Calculated properties

KV(SO4)2 in #12 | r²SCAN+U | electron effective mass along b: 5.4 m₀ | a-axis electron effective mass: 24 m₀
BaAg6Sb2 in #123 | r2SCAN (remark: metallic, and in good metals electrons carry most of the heat) | Pugh's ductility index (B/G): 3.30 | longitudinal sound velocity vL: 3.09 km s⁻¹ | shear wave velocity: 1.44 km s⁻¹ | mean acoustic wave velocity: 1.62 km s⁻¹ | TD: 168 K | glass limit of κ_lat: 0.40 W/m·K
GdICl2 in #12 | r²SCAN+rVV10 | occupation n_5d per Gd atom: 1.7 | occupation n_4f per Gd atom: 7.1 | normalized first moment of the occupied Gd 4f projected density of states about the VBM: -3.98 eV | occupation n_5p per I atom: 5.3 | normalized first moment of the occupied I 5p projected density of states about the VBM: -0.69 eV | occupation n_3p per Cl atom: 5.4
InGa2Sn3 in #224 | r2SCAN | partial DOS of In 5s states at EF per eV and In atom: 0.12 | partial DOS of In 5p states at EF per eV and In atom: 0.28 | partial DOS of Ga 4s states at EF per eV and Ga atom: 0.15 | partial DOS of Ga 4p states at EF per eV and Ga atom: 0.22 | partial DOS of Sn 5s states at EF per eV and Sn atom: 0.10 | partial DOS of Sn 5p states at EF per eV and Sn atom: 0.47